Computed values

formula; system; method; remark; reaction energy with the products still adsorbed, referenced to the separated reactants [eV]
pristine W(110); "reaction Hf(NO3)4 → HfN4O12* (with its ring open) at a full inhibitor layer of acetic acid (bound by AcOH → C2H3O2* + ½ H2; 7.4 per nm²), less one molecule per cell,, A = 1.48 nm² per cell"; rev-vdW-DF2//r2SCAN+rVV10; "not checked against measurements; the inhibitors move aside, over an unknown barrier"; -2.18